Computed values

Calculations on a W-for-Ba substitution in Ba₂BiTaO₆ (space group R3̄, rhombohedral) (1 in every 6 substituted) with DFT-HSE06 (remark: doubtful) yield a maximum local spin moment of 1.209 μ_B. Calculations on neutral interstitial Li in TeSO₄ (space group Cc, monoclinic) (24-atom supercell) with DFT-r2SCAN (remark: doubtful: the result may have an error that comes from the set-up or the analysis) yield a maximum local spin moment of 0.212 μ_B. With DFT-HSE06, we obtain for EuS₂ (space group Immm, orthorhombic) a maximum local spin moment of 6.040 μ_B. Calculations on Y₂MnSe₄ (space group Fd3̄m, cubic) with DFT-HSE06 yield a maximum local spin moment of 4.480 μ_B. With DFT-r2SCAN, we obtain for CaV2O5 (space group P21/m) a maximum local spin moment of 0.768 μ_B. With DFT-r2SCAN, we obtain for a Re-for-Ag substitution in AgNCO (space group P2₁/m, monoclinic) (1 in every 8 substituted) (remark: doubtful: the result may have an error that comes from the set-up or the analysis) a maximum local spin moment of 2.014 μ_B. In the lab, UOS (P4/nmm) shows an ordered moment of 2 μB (PbFCl type, for U). Calculations on UOS (space group P4/nmm, tetragonal) with PBEsol+U yield a maximum local spin moment of 1.676 μ_B. With DD-RSH-CAM, we obtain for a Mo-for-Ta substitution in Mg₂TaN₃ (space group C2/m, monoclinic) (1 in every 6 substituted) (remark: doubtful: differences from other cells or methods may come from unequal k-meshes, smearings or other settings) a maximum local spin moment of 0.576 μ_B. With DFT-HSE06, we obtain for SrCaRu₂Pb₄O₁₂ (space group P1̄, triclinic) a maximum local spin moment of 1.860 μ_B. Calculations on CaCr₂O₆ (space group C2/m, monoclinic) with PBEsol+SOC yield a maximum local spin moment of 0.976 μ_B and a maximum absolute local orbital moment of 0.020 μ_B. With HISS, we obtain for a N-for-O substitution (site 1 of 2) in Ba₂SrO₃ (space group Fddd, orthorhombic) (1 in every 12 substituted) (remark: doubtful: differences from other cells or methods may come from unequal k-meshes, smearings or other settings) a maximum local spin moment of 0.861 μ_B. With sX-LDA, we obtain for LaMnOTe₂ (space group C2/m, monoclinic) (remark: not the ground state) a maximum local spin moment of 4.653 μ_B. Calculations on a (112̄0) slab of KGeVCl₆ (space group P312, trigonal) (13.0 Å slab) with DFT-r2SCAN (remark: doubtful: the result may have an error that comes from the set-up or the analysis) yield a maximum local spin moment of 1.825 μ_B. With optB88-vdW, we obtain for a W-for-Ti substitution in Sn₂TiO₄ (space group P4₂/mbc, tetragonal) (1 in every 4 substituted) a maximum local spin moment of 0.000 μ_B. Calculations on a neutral La vacancy in CaLaPTe (space group R3m, rhombohedral) (28-atom supercell) with DFT-HSE06 (remark: doubtful: differences from other cells or methods may come from unequal k-meshes, smearings or other settings) yield a maximum local spin moment of 0.595 μ_B. Calculations on H₂FePO₅ (space group C2/c, monoclinic) with TASK (remark: not the ground state) yield a maximum local spin moment of 4.306 μ_B. Calculations on Ni substituting for Bi in Bi4Si3O12 (space group I-43d) (1 in 8) with r²SCAN+rVV10 yield a maximum local spin moment of 1.796 μ_B. With WC, we obtain for a neutral In vacancy (next to 3 P and 1 Sb) in In₄P₂AsSb (space group P3m1, trigonal) (32-atom supercell) a maximum local spin moment of 0.229 μ_B. Calculations on a neutral Sc vacancy in Sc₄AlN₅ (space group I4/m, tetragonal) (30-atom supercell) with WC yield a maximum local spin moment of 0.296 μ_B. With DFT-r2SCAN, we obtain for RbAmCO₅ (space group P6₃/mmc, hexagonal) a maximum local spin moment of 4.495 μ_B. Calculations on Cu₃V₂O₈ (space group P2₁/c, monoclinic) with r²SCAN+rVV10 (remark: not the ground state) yield a maximum local spin moment of 0.677 μ_B. With SCAN+rVV10, we obtain for Tl₂ReCl₆ (space group Fm3̄m, cubic) (remark: not the ground state) a maximum local spin moment of 2.385 μ_B. With DFT-PBEsol, we obtain for Cs₂MoOBr₅ (space group I4mm, tetragonal) a maximum local spin moment of 0.435 μ_B. With HISS, we obtain for a (110) slab of Cs₂RuCl₆ (space group Fm3̄m, cubic) (7.2 Å slab) a maximum local spin moment of 1.634 μ_B. With DFT-HSE06, we obtain for Ca₆CoNiMn₂O₁₂ (space group R32, rhombohedral) (remark: not the ground state) a maximum local spin moment of 2.897 μ_B. With DFT (LDA), we obtain for KCrSeTe (space group R3m) a maximum local spin moment of 3.502 μ_B. Calculations on a (100) slab of Fe₂Pd₈Ag (space group C2/m, monoclinic) (19.8 Å slab) with HSE12 (remark: doubtful: the result may have an error that comes from the set-up or the analysis) yield a maximum local spin moment of 3.890 μ_B. Calculations on the (010) surface of MnFe3Co (space group Imm2) (5.2 Å film) with DFT-r2SCAN (remark: doubtful: the result may owe much to the strain of another method's geometry) yield a maximum local spin moment of 3.740 μ_B. Calculations on a neutral O vacancy (2-fold site) in MnCu₂O₅ (space group C2/m, monoclinic) (32-atom supercell) with DFT-PBEsol (remark: doubtful: two programs disagree under PBEsol) yield a maximum local spin moment of 1.755 μ_B. With DFT (LDA), we obtain for UFeAs2 (space group P4/nmm) (remark: doubtful) a maximum local spin moment of 0.000 μ_B. With DFT-HSE06, we obtain for a F-for-O substitution (site 1 of 4) in K₂PbO₂ (space group P1̄, triclinic) (1 in every 16 substituted) (remark: doubtful: the result may have an error that comes from the set-up or the analysis) a maximum local spin moment of 0.080 μ_B. With DFT-HSE06, we obtain for a (112̄0) slab of BaFeO₆I (space group P312, trigonal) (5.2 Å slab) (remark: not the ground state; doubtful: the cell isn't fully relaxed) a maximum local spin moment of 0.784 μ_B.